Within r2SCAN, monoclinic Ba<sub>3</sub>SrMg<sub>2</sub>Si<sub>4</sub>O<sub>14</sub> (space group Cm, monoclinic) is found to have a shear modulus G of 45 GPa and a Young modulus of 115 GPa.
Within AFQMC on the volume (with the RPA's size correction), orthorhombic Mg<sub>2</sub>WO<sub>5</sub> (space group Cmcm, orthorhombic) is found to have an auxiliary-field QMC bulk modulus B of 127.5 GPa, an AFQMC equilibrium volume of 11.91 A^3/atom and a ΔV/V (AFQMC − DFT) of -0.5 %.